Calculated properties

Calculations on Al2SiO5 (Pnnm) with r2SCAN meta-GGA yield a ΔHf of -3.21 eV per atom. In the lab, Al2SiO5 (Pnnm) shows a formation enthalpy of -2590.3 kJ/mol (andalusite, 298 K). Calculations on HgW2Se2S2 (R-3m) with r2SCAN meta-GGA yield a ΔHf of -0.63 eV per atom.